First-principles data

crystal  system  functional  remark  C_Q(¹⁷O) [MHz]
amorphous InGaZnO4 of low density (5.53 g/cm³)  O atom (bonded to 2 In, 1 Ga and 1 Zn; 3.29 Å from the defect) at interstitial H (charge -1; as a hydroxyl; nearest metals Ga at 2.2 Å, Zn at 2.4 Å, In at 2.7 Å, Ga at 2.8 Å and Zn at 2.9 Å)  HSE06 on r2SCAN geometries  such values missed their lab check; a learned potential made the glass; metals trap two of the electrons, and in HSE06 such forms are almost never as stable as charge +1; includes a lasting rearrangement of the glass  -0.90